Calculations on antiperovskite Sc3InN(2 1 0) [Pm-3m, No. 221] with r²SCAN yield a WF of 3.33 eV.
With r²SCAN, we obtain for AlAsO4(1 0 1) [I-4, No. 82] (remark: may be polar) a γ_surf of 1.26 J/m².